DFT results

cleavage of the Si–O bond of SiH3-OH by F⁻ in water, 3 further explicit waters, etchant at 1 mol/L, associative path / ωB97M-V/SMD//B3LYP-D4 (remark: this method missed its lab check; rough, as its top isn't a saddle) / gas-phase electronic contribution to ΔG‡ at 25 °C 0.1 kJ/mol / implicit-solvent correction to the activation free energy at 25 °C 35.6 kJ/mol / ΔZPVE term in ΔG‡ (25 °C) 1.5 kJ/mol / thermal enthalpy component of the free energy barrier at 25 °C -0.3 kJ/mol / activation entropy term −TΔS‡ at 25 °C 45.9 kJ/mol
the aqueous cleavage of the Ga-O bond of Ga(OH)2(H2O)-OGa(OH)2(H2O) (a cluster model of Ga2O3) by H3PO4, 3 further explicit waters, etchant at 1 mol/L, a path on which the metal first binds the new group / ωB97M-V/SMD//B3LYP-D4 (remark: this method missed its lab check; the metal has fewer neighbors than in many solids, so may react far more easily than its film; the metal may hold too few waters; ωB97M-V's barriers on metals are below measured ones; forms with a further bridge, which can be much lower, were left out) / gas-phase electronic contribution to ΔG‡ at 25 °C 51.8 kJ/mol / implicit-solvent correction to the activation free energy at 25 °C -10.7 kJ/mol / ΔZPVE term in ΔG‡ (25 °C) -6.0 kJ/mol / thermal enthalpy component of the free energy barrier at 25 °C -1.2 kJ/mol / activation entropy term −TΔS‡ at 25 °C 1.2 kJ/mol